Simulation summary

We ran r2SCAN on SrMg₂Zn₄ (I4/mmm) (remark: metallic, and in good metals electrons carry most of the heat) and found that its bulk over shear modulus is 2.34, its longitudinal sound speed is 4.06 km/s, its transverse sound speed is 2.12 km/s, its mean sound speed is 2.37 km/s, its Debye temperature is 260 K and its minimum lattice thermal conductivity is 0.63 W/(m K).
When C6H18CaN2O7 (C2/c) is calculated with r2SCAN+rVV10, the nearest neighbours (O–H) is 0.98 Å, the nearest neighbours (N–H) is 1.02 Å, the nearest neighbours (C–H) is 1.09 Å, the nearest neighbours (C–O) is 1.25 Å and the nearest neighbours (Ca–O) is 2.33 Å.
When Y₄Fe₄Al (C2/m) is calculated with r2SCAN, the mean Bader charge (Y) is 1.42 e, the mean Bader charge (Fe) is -1.45 e and the mean Bader charge (Al) is 0.13 e.
When Rb₂YCu₃F₁₂ (C2) is calculated with r2SCAN, the electron density of states mass is 9.4 m_e, the effective density of conduction states at 300 K is 7.2e+20 per cm³, the distance to the next conduction band of its spin is 0.31 eV, the hole mass is 8.4 m_e, the hole density of states mass is 8.8 m_e and the effective density of valence states at 300 K is 6.6e+20 per cm³.